r2SCAN+rVV10 run on borophosphosilicate glass (BPSG) with 3 B and 2 P atoms per 14 Si atoms (Si₂₈B₆P₄O₇₅ cell), reaction P-O + HCl → P-Cl + H-O of one molecule with one P-O bond, at one 1.57 Å bond picked for a low transition state, with the attacked P bonded to 4 O, and the leaving O to 1 P and 1 Si at an angle of 151° to the bond, with the molecule beside it, before it reacts (remark: the glass is a bond-switching model) finished: atoms-in-molecules (AIM) charge on the P undergoing attack = 3.80 e, QTAIM charge of the leaving O atom = -1.59 e, QTAIM charge of the molecule's Cl atom = -0.47 e, Bader charge on the transferred H atom = 0.44 e